AgGaMg2Se4 [Pmn2_1] by r2SCAN → density 4.38 g/cm³, energy above competing phases 7 meV/atom, cohesive energy 3.41 eV/atom
HfMo2O8 [P63/m] by r2SCAN → mean surface energy of the equilibrium shape 0.41 J/m², share of the equilibrium shape on its main form of face 68 %, flatness of the equilibrium shape 1, elongation of the equilibrium shape 1.76, sphericity of the equilibrium shape 0.88, formation energy of a 5 nm particle -2.439 eV per atom
NiCrO4 (nickel(II) chromate) [Cmcm], (0 2 1) facet by r2SCAN+U → surface energy 0.72 J/m²
Ge3La2PPt4 [Pm] by r2SCAN → magnetic moment 0.00 μB per atom
Ba4Cu3O8 [Cmcm] by r2SCAN → volume 16.5 Å³ per atom
Mg2Pd7CdB2 [Cmmm] by r2SCAN → magnetic moment 0.00 μB per atom
GeO2Sr [P2_1/m] by PBEsol → shear modulus 35 GPa, Young's modulus 91 GPa
AgCuPd2 [R-3m], (10-11) facet by r2SCAN+rVV10 → surface energy 1.80 J/m²
BaSSb2Th2 [P4/nmm] by r2SCAN+rVV10 → formation energy -1.52 eV per atom
wurtzite InAs [P63mc], (11-20) surface by r2SCAN+rVV10 → surface energy 0.63 J/m²; vs expt.: InAs (F-43m): surface energy = 0.43 J/m² (single crystal, (110) face, indentation)
B4ON3F [Pnma] by DD-r2SCANH → excess of the least direct gap over the band gap by DD-r2SCANH 0.23 eV
MoO6TaTh [Pna2_1] by r2SCAN+U+rVV10 → largest atomic moment 1.70 μB, magnetisation 0.00 T, lead of parallel spins over the best other order -2 meV per magnetic atom